Relaxed structures from a DFT study of W substituting for Ru at the coincidence interface of RuAl(110) with N-terminated TiN(111)

They can include metastable forms and reference structures, such as a clean host or a free molecule. Learned potentials proposed many of the starting structures, and made any amorphous part.

A slab (Al78N84Ru77Ti63W, net moment 2.1 μB), relaxed in r2SCAN with the first 68 atoms held:
303
Lattice="-2.9827 8.4365 0 -17.8964 -4.2182 0 0 0 32.23" pbc="T T F"
Ti -1.321 0.802 12.336
Ti -6.276 -0.769 12.412
Ti -9.238 -0.168 12.442
Ti -15.205 1.019 12.412
Ti -4.257 1.421 12.355
Ti -18.213 1.636 12.414
Ti -8.235 4.855 12.425
Ti -11.225 5.445 12.398
Ti -3.301 6.458 12.401
Ti -11.24 -2.417 12.469
Ti -17.233 -1.185 12.519
Ti -12.188 0.432 12.473
Ti -7.21 2.055 12.483
Ti -10.185 2.658 12.524
Ti -13.209 3.204 12.53
Ti -16.2 3.789 12.487
Ti -5.223 4.242 12.515
Ti -19.212 4.401 12.464
Ti -6.272 7.06 12.455
Ti -14.247 -1.791 12.582
Ti -2.273 3.633 12.556
N -3.921 3.05 13.396
N -17.866 3.3 13.392
N -6.909 3.782 13.394
N -1.998 5.39 13.387
N -2.969 8.17 13.4
N -2.942 0.342 13.499
N -0.981 2.365 13.473
N -14.887 2.618 13.476
N -9.933 4.431 13.505
N -4.916 5.973 13.455
N -12.853 -2.908 13.636
N -15.898 -2.361 13.563
N -10.828 -0.698 13.597
N -16.986 0.495 13.564
N -5.899 0.877 13.577
N -8.864 1.602 13.601
N -11.845 2.06 13.577
N -12.892 4.904 13.593
N -7.933 -1.406 13.687
N -13.88 -0.031 13.684
N -7.905 6.545 13.69
Ru -12.301 -0.96 15.003
Ru -15.267 -0.964 15.062
Ru -9.402 -0.799 15.101
Ru -6.415 -0.804 15.058
Al -1.974 1.276 15.077
Ru -9.4 3.31 15.141
Ru -12.399 3.364 15.148
Al -10.833 5.459 15.139
Al -16.813 -3.007 15.232
Ru -18.279 -0.886 15.155
Al -13.861 1.266 15.199
Al -10.934 1.277 15.225
Ru -6.46 3.392 15.242
Ru -6.472 7.604 15.171
Al -13.825 -3.034 15.338
Al -16.813 1.253 15.299
Al -7.927 1.266 15.298
Al -4.974 1.277 15.258
Ru -18.278 3.332 15.291
Ru -3.528 3.348 15.3
Ru -15.349 3.351 15.258
Al -13.794 5.417 15.286
Al -1.943 5.439 15.27
Al -7.901 5.463 15.307
Al -4.966 5.511 15.307
Ru -3.383 7.598 15.253
W -10.257 2.625 5.537
N -9.013 1.564 6.372
N -11.802 2.128 6.392
N -9.941 4.22 6.377
N -12.89 -2.909 6.537
N -15.863 -2.297 6.527
N -7.921 -1.307 6.523
N -13.871 -0.075 6.543
N -2.962 0.308 6.492
N -16.859 0.511 6.522
N -5.967 0.907 6.505
N -0.955 2.524 6.505
N -14.857 2.707 6.549
N -3.948 3.124 6.501
N -17.852 3.324 6.523
N -1.952 5.333 6.507
N -4.945 5.931 6.499
N -7.958 6.513 6.508
N -2.944 8.15 6.498
N -10.902 -0.673 6.601
N -6.962 3.706 6.569
N -12.878 4.895 6.594
Ti -4.598 7.641 7.245
Ti -14.562 -3.42 7.309
Ti -17.526 -2.807 7.269
Ti -9.569 -1.812 7.319
Ti -12.593 -1.228 7.33
Ti -15.553 -0.604 7.299
Ti -4.602 -0.203 7.256
Ti -18.526 0.002 7.277
Ti -7.538 0.37 7.332
Ti -2.605 2.011 7.256
Ti -16.551 2.202 7.294
Ti -5.557 2.606 7.293
Ti -19.519 2.814 7.262
Ti -14.596 4.415 7.339
Ti -3.602 4.827 7.275
Ti -6.572 5.444 7.285
Ti -9.564 6.05 7.331
Ti -13.613 1.586 7.362
Ti -8.421 3.23 7.572
Ti -11.711 3.888 7.597
Ti -10.608 0.834 7.657
N -6.297 -0.778 8.738
N -14.194 -1.79 8.828
N -17.179 -1.18 8.809
N -9.258 -0.173 8.798
N -12.224 0.428 8.821
N -1.299 0.829 8.774
N -15.181 1.022 8.804
N -4.303 1.431 8.769
N -18.168 1.628 8.803
N -7.29 2.024 8.784
N -13.198 3.219 8.817
N -2.277 3.644 8.781
N -16.178 3.841 8.817
N -5.278 4.243 8.786
N -19.177 4.444 8.797
N -8.287 4.846 8.781
N -11.241 5.445 8.792
N -3.277 6.449 8.78
N -6.289 7.046 8.768
N -11.242 -2.399 8.852
N -10.245 2.627 8.879
Ti -2.971 0.281 9.884
Ti -16.815 0.493 9.937
Ti -5.971 0.903 9.931
Ti -0.964 2.508 9.916
Ti -3.946 3.106 9.937
Ti -17.83 3.291 9.943
Ti -1.936 5.31 9.93
Ti -4.959 5.923 9.932
Ti -7.964 6.52 9.935
Ti -2.919 8.118 9.876
Ti -12.885 -2.91 10.001
Ti -15.855 -2.31 9.979
Ti -7.979 -1.322 9.961
Ti -10.893 -0.746 10.041
Ti -13.82 -0.132 9.992
Ti -14.85 2.715 9.976
Ti -6.899 3.718 9.99
Ti -9.911 4.302 10.016
Ti -12.923 4.944 10.014
Ti -8.925 1.516 10.06
Ti -11.877 2.098 10.068
N -17.519 -2.856 11.124
N -2.616 1.968 11.114
N -19.525 2.787 11.115
N -3.611 4.774 11.129
N -4.627 7.59 11.103
N -9.577 -1.845 11.237
N -15.534 -0.675 11.224
N -4.617 -0.254 11.151
N -18.519 -0.064 11.162
N -7.586 0.364 11.213
N -10.567 0.97 11.248
N -13.552 1.543 11.218
N -16.532 2.159 11.168
N -5.594 2.577 11.161
N -8.584 3.196 11.204
N -11.572 3.77 11.221
N -14.542 4.355 11.231
N -17.509 4.992 11.19
N -6.592 5.417 11.151
N -9.576 6.009 11.167
N -12.565 -1.263 11.263
Ru -15.32 1.202 17.249
Ru -12.37 1.203 17.226
Ru -0.471 1.229 17.234
Ru -3.414 1.261 17.25
Ru -9.418 5.468 17.225
Ru -15.368 -2.99 17.287
Al -16.834 -0.885 17.315
Al -13.865 -0.891 17.307
Al -10.889 -0.875 17.326
Al -7.871 -0.867 17.345
Al -4.921 -0.861 17.345
Ru -18.331 1.229 17.279
Ru -9.406 1.205 17.276
Ru -6.416 1.234 17.291
Al -13.821 3.343 17.312
Al -10.876 3.337 17.271
Al -7.933 3.342 17.342
Al -1.892 3.351 17.339
Ru -15.323 5.471 17.298
Ru -12.341 5.486 17.252
Ru -6.434 5.466 17.319
Ru -3.436 5.451 17.285
Al -4.966 7.565 17.332
Al -19.858 3.338 17.376
Al -16.822 3.34 17.385
Al -4.944 3.356 17.418
Al -16.87 -2.985 19.393
Al -13.862 -2.988 19.41
Ru -18.335 -0.876 19.424
Ru -15.351 -0.878 19.402
Ru -12.373 -0.875 19.41
Ru -9.39 -0.872 19.423
Ru -6.408 -0.866 19.424
Al -16.835 1.235 19.39
Al -13.851 1.235 19.388
Al -10.891 1.233 19.395
Al -7.91 1.237 19.414
Al -4.901 1.245 19.407
Al -1.935 1.239 19.395
Ru -18.343 3.348 19.439
Ru -15.335 3.346 19.414
Ru -12.358 3.343 19.383
Ru -9.406 3.343 19.399
Ru -6.427 3.344 19.449
Ru -3.416 3.347 19.441
Al -13.838 5.452 19.409
Al -10.878 5.457 19.398
Al -7.926 5.457 19.401
Al -4.915 5.454 19.424
Al -1.94 5.457 19.418
Ru -6.41 7.572 19.435
Ru -3.439 7.567 19.43
Ru -15.359 -2.984 21.52
Al -16.838 -0.875 21.521
Al -13.864 -0.878 21.516
Al -10.882 -0.874 21.519
Al -7.901 -0.866 21.525
Al -4.921 -0.864 21.533
Ru -18.328 1.238 21.517
Ru -15.345 1.235 21.513
Ru -12.373 1.233 21.52
Ru -9.4 1.236 21.524
Ru -6.409 1.242 21.528
Ru -3.42 1.239 21.531
Ru -0.446 1.242 21.526
Al -19.843 3.342 21.537
Al -16.834 3.346 21.514
Al -13.847 3.345 21.507
Al -10.888 3.346 21.511
Al -7.923 3.347 21.526
Al -4.908 3.352 21.54
Al -1.935 3.353 21.543
Ru -15.346 5.454 21.522
Ru -12.366 5.457 21.526
Ru -9.399 5.46 21.526
Ru -6.42 5.456 21.523
Al -4.913 7.564 21.546
Ru -3.428 5.457 21.565
Al -16.835 -2.978 23.631
Al -13.86 -2.984 23.616
Ru -18.328 -0.866 23.614
Ru -15.344 -0.874 23.615
Ru -12.371 -0.876 23.613
Ru -9.394 -0.867 23.618
Ru -6.418 -0.865 23.624
Al -19.806 1.237 23.625
Al -16.829 1.237 23.61
Al -13.86 1.237 23.63
Al -10.89 1.237 23.63
Al -7.907 1.243 23.624
Al -4.928 1.239 23.635
Al -1.932 1.241 23.645
Ru -18.326 3.34 23.608
Ru -15.341 3.349 23.608
Ru -12.372 3.348 23.611
Ru -9.406 3.346 23.617
Ru -6.421 3.355 23.613
Al -13.856 5.457 23.628
Al -10.884 5.459 23.64
Al -7.915 5.46 23.62
Al -4.94 5.46 23.63
Ru -6.415 7.565 23.62
Ru -3.427 3.362 23.687
Ru -3.421 7.555 23.687
Ru -18.314 -3.021 25.73
Ru -15.322 -2.968 25.727
Al -16.831 -0.901 25.7
Al -13.854 -0.855 25.703
Al -10.885 -0.87 25.705
Al -7.912 -0.882 25.709
Al -4.929 -0.838 25.706
Ru -18.287 1.236 25.696
Ru -15.359 1.239 25.722
Ru -12.374 1.243 25.729
Ru -9.401 1.231 25.724
Ru -6.439 1.228 25.731
Ru -3.445 1.283 25.732
Al -13.864 3.348 25.7
Al -7.923 3.331 25.698
Al -4.997 3.318 25.692
Al -1.854 3.298 25.694
Al -19.746 3.379 25.689
Al -16.823 3.366 25.691
Al -10.884 3.351 25.705
Ru -15.35 5.464 25.717
Ru -12.374 5.456 25.731
Ru -9.387 5.461 25.731
Ru -6.455 5.46 25.703
Al -4.991 7.618 25.697

A slab (Al78N84Ru77Ti63W, net moment 2.1 μB), relaxed in r2SCAN with the first 68 atoms held:
303
Lattice="-2.9827 8.4365 0 -17.8964 -4.2182 0 0 0 32.23" pbc="T T F"
Ti -1.321 0.802 12.336
Ti -6.276 -0.769 12.412
Ti -9.238 -0.168 12.442
Ti -15.205 1.019 12.412
Ti -4.257 1.421 12.355
Ti -18.213 1.636 12.414
Ti -8.235 4.855 12.425
Ti -11.225 5.445 12.398
Ti -3.301 6.458 12.401
Ti -11.24 -2.417 12.469
Ti -17.233 -1.185 12.519
Ti -12.188 0.432 12.473
Ti -7.21 2.055 12.483
Ti -10.185 2.658 12.524
Ti -13.209 3.204 12.53
Ti -16.2 3.789 12.487
Ti -5.223 4.242 12.515
Ti -19.212 4.401 12.464
Ti -6.272 7.06 12.455
Ti -14.247 -1.791 12.582
Ti -2.273 3.633 12.556
N -3.921 3.05 13.396
N -17.866 3.3 13.392
N -6.909 3.782 13.394
N -1.998 5.39 13.387
N -2.969 8.17 13.4
N -2.942 0.342 13.499
N -0.981 2.365 13.473
N -14.887 2.618 13.476
N -9.933 4.431 13.505
N -4.916 5.973 13.455
N -12.853 -2.908 13.636
N -15.898 -2.361 13.563
N -10.828 -0.698 13.597
N -16.986 0.495 13.564
N -5.899 0.877 13.577
N -8.864 1.602 13.601
N -11.845 2.06 13.577
N -12.892 4.904 13.593
N -7.933 -1.406 13.687
N -13.88 -0.031 13.684
N -7.905 6.545 13.69
Ru -12.301 -0.96 15.003
Ru -15.267 -0.964 15.062
Ru -9.402 -0.799 15.101
Ru -6.415 -0.804 15.058
Al -1.974 1.276 15.077
Ru -9.4 3.31 15.141
Ru -12.399 3.364 15.148
Al -10.833 5.459 15.139
Al -16.813 -3.007 15.232
Ru -18.279 -0.886 15.155
Al -13.861 1.266 15.199
Al -10.934 1.277 15.225
Ru -6.46 3.392 15.242
Ru -6.472 7.604 15.171
Al -13.825 -3.034 15.338
Al -16.813 1.253 15.299
Al -7.927 1.266 15.298
Al -4.974 1.277 15.258
Ru -18.278 3.332 15.291
Ru -3.528 3.348 15.3
Ru -15.349 3.351 15.258
Al -13.794 5.417 15.286
Al -1.943 5.439 15.27
Al -7.901 5.463 15.307
Al -4.966 5.511 15.307
Ru -3.383 7.598 15.253
W -3.273 6.448 5.497
N -2.029 5.385 6.338
N -4.834 5.948 6.327
N -2.957 8.044 6.342
N -12.885 -2.905 6.55
N -15.883 -2.319 6.53
N -7.934 -1.302 6.531
N -2.938 0.283 6.533
N -16.871 0.504 6.517
N -5.951 0.908 6.501
N -8.925 1.513 6.54
N -0.936 2.514 6.497
N -14.867 2.716 6.548
N -6.929 3.738 6.507
N -9.922 4.318 6.528
N -7.918 6.521 6.506
N -10.905 -0.695 6.552
N -13.882 -0.099 6.551
N -11.897 2.109 6.558
N -3.942 3.144 6.551
N -17.865 3.312 6.573
N -12.897 4.924 6.553
Ti -14.509 -3.39 7.324
Ti -17.5 -2.79 7.325
Ti -9.584 -1.812 7.309
Ti -12.543 -1.202 7.324
Ti -15.52 -0.608 7.303
Ti -4.658 -0.201 7.276
Ti -18.462 -0.027 7.308
Ti -7.615 0.394 7.301
Ti -10.57 1 7.328
Ti -13.536 1.598 7.325
Ti -2.598 2.012 7.262
Ti -16.483 2.198 7.313
Ti -5.639 2.594 7.279
Ti -8.603 3.21 7.294
Ti -11.573 3.809 7.316
Ti -14.537 4.418 7.326
Ti -6.654 5.41 7.304
Ti -9.602 6.015 7.282
Ti -19.341 2.831 7.537
Ti -4.745 7.71 7.522
Ti -3.644 4.655 7.601
N -1.298 0.829 8.746
N -2.288 3.639 8.749
N -6.257 7.035 8.746
N -11.234 -2.388 8.841
N -14.222 -1.798 8.826
N -17.215 -1.184 8.751
N -6.256 -0.772 8.787
N -9.248 -0.169 8.827
N -12.232 0.418 8.845
N -15.221 1.018 8.823
N -4.293 1.42 8.797
N -18.208 1.616 8.772
N -7.247 2.037 8.806
N -10.231 2.636 8.836
N -13.214 3.232 8.845
N -16.194 3.837 8.834
N -5.274 4.253 8.761
N -19.205 4.444 8.778
N -8.239 4.846 8.773
N -11.226 5.444 8.819
N -3.288 6.44 8.821
Ti -2.995 0.291 9.921
Ti -16.872 0.492 9.931
Ti -5.966 0.891 9.939
Ti -1.022 2.494 9.913
Ti -6.894 3.719 9.946
Ti -9.893 4.331 9.938
Ti -7.927 6.545 9.932
Ti -2.944 8.093 9.95
Ti -12.872 -2.904 10.003
Ti -15.869 -2.332 9.971
Ti -7.932 -1.316 9.97
Ti -10.866 -0.716 9.986
Ti -13.85 -0.133 9.987
Ti -8.909 1.511 10
Ti -11.888 2.104 9.995
Ti -14.868 2.704 9.97
Ti -3.961 3.075 9.972
Ti -17.827 3.305 9.971
Ti -12.888 4.932 9.976
Ti -1.966 5.319 9.998
Ti -4.945 5.924 9.996
N -17.528 -2.847 11.127
N -2.623 1.972 11.146
N -19.523 2.787 11.14
N -4.635 7.59 11.129
N -9.572 -1.839 11.204
N -12.56 -1.252 11.245
N -15.544 -0.675 11.221
N -4.628 -0.257 11.172
N -18.527 -0.07 11.169
N -7.584 0.369 11.205
N -10.565 0.978 11.221
N -13.551 1.543 11.204
N -16.527 2.151 11.176
N -5.613 2.573 11.17
N -8.583 3.198 11.181
N -11.558 3.77 11.197
N -14.529 4.357 11.215
N -3.617 4.761 11.156
N -17.51 5.004 11.199
N -6.597 5.401 11.153
N -9.564 6.003 11.16
Ru -15.321 1.2 17.249
Ru -12.37 1.202 17.226
Ru -0.472 1.228 17.234
Ru -9.418 5.468 17.226
Ru -15.368 -2.991 17.287
Al -16.834 -0.887 17.315
Al -13.864 -0.892 17.307
Al -10.889 -0.875 17.327
Al -7.873 -0.868 17.343
Al -4.921 -0.862 17.344
Ru -18.33 1.228 17.279
Ru -9.406 1.206 17.277
Ru -6.417 1.233 17.291
Ru -3.414 1.261 17.25
Al -13.822 3.342 17.312
Al -10.876 3.337 17.272
Al -7.934 3.342 17.343
Al -1.893 3.351 17.339
Ru -3.436 5.449 17.286
Ru -15.323 5.471 17.299
Ru -12.342 5.484 17.252
Ru -6.434 5.465 17.319
Al -4.966 7.564 17.332
Al -19.859 3.337 17.376
Al -16.822 3.339 17.385
Al -4.945 3.354 17.417
Al -16.871 -2.989 19.394
Al -13.862 -2.992 19.41
Ru -18.336 -0.88 19.425
Ru -15.352 -0.881 19.403
Ru -12.374 -0.879 19.41
Ru -9.39 -0.876 19.423
Ru -6.409 -0.87 19.423
Al -16.835 1.232 19.39
Al -13.851 1.231 19.389
Al -10.892 1.229 19.396
Al -7.911 1.234 19.415
Al -4.902 1.241 19.407
Al -1.936 1.236 19.396
Ru -18.344 3.343 19.439
Ru -15.335 3.341 19.414
Ru -12.359 3.339 19.384
Ru -9.407 3.34 19.401
Ru -3.417 3.343 19.442
Al -13.839 5.449 19.41
Al -10.878 5.454 19.398
Al -7.926 5.454 19.401
Al -4.916 5.451 19.425
Al -1.941 5.453 19.418
Ru -6.411 7.568 19.435
Ru -3.441 7.563 19.43
Ru -6.428 3.34 19.45
Ru -15.36 -2.988 21.52
Al -16.839 -0.88 21.522
Al -13.865 -0.883 21.517
Al -10.883 -0.878 21.52
Al -7.902 -0.871 21.526
Al -4.921 -0.868 21.533
Ru -18.329 1.234 21.518
Ru -15.346 1.231 21.515
Ru -12.374 1.228 21.521
Ru -9.401 1.232 21.525
Ru -6.41 1.237 21.529
Ru -3.421 1.235 21.532
Ru -0.447 1.238 21.526
Al -19.844 3.338 21.537
Al -16.834 3.342 21.515
Al -13.848 3.34 21.508
Al -10.889 3.342 21.512
Al -7.923 3.343 21.527
Al -4.91 3.347 21.541
Al -1.936 3.349 21.544
Ru -15.347 5.45 21.523
Ru -12.367 5.452 21.526
Ru -9.4 5.456 21.526
Ru -6.421 5.452 21.524
Al -4.914 7.559 21.546
Ru -3.429 5.453 21.565
Al -16.836 -2.984 23.631
Al -13.861 -2.989 23.618
Ru -18.33 -0.873 23.615
Ru -15.346 -0.88 23.616
Ru -12.372 -0.882 23.614
Ru -9.395 -0.873 23.619
Ru -6.419 -0.871 23.625
Al -19.807 1.231 23.626
Al -16.831 1.231 23.611
Al -13.861 1.231 23.631
Al -10.891 1.231 23.631
Al -7.907 1.237 23.625
Al -4.929 1.233 23.636
Al -1.933 1.235 23.645
Ru -18.327 3.334 23.608
Ru -15.343 3.343 23.609
Ru -12.373 3.342 23.613
Ru -9.406 3.34 23.618
Ru -6.422 3.349 23.615
Al -13.857 5.451 23.629
Al -10.885 5.452 23.64
Al -7.915 5.454 23.622
Al -4.942 5.455 23.631
Ru -6.416 7.56 23.62
Ru -3.428 3.356 23.688
Ru -3.423 7.549 23.686
Ru -15.324 -2.974 25.727
Al -16.833 -0.907 25.701
Al -13.855 -0.862 25.704
Al -10.886 -0.876 25.707
Al -7.913 -0.888 25.709
Al -4.93 -0.845 25.707
Ru -18.289 1.23 25.697
Ru -15.361 1.233 25.723
Ru -12.376 1.236 25.73
Ru -9.401 1.225 25.725
Ru -6.44 1.222 25.732
Ru -0.42 1.191 25.731
Ru -3.447 1.277 25.733
Al -13.866 3.342 25.701
Al -10.886 3.344 25.706
Al -7.924 3.325 25.699
Al -4.998 3.313 25.693
Al -1.856 3.292 25.694
Al -19.748 3.373 25.689
Al -16.825 3.36 25.691
Ru -12.375 5.449 25.732
Ru -15.352 5.458 25.718
Ru -9.388 5.454 25.732
Ru -6.455 5.454 25.705
Al -4.992 7.612 25.697
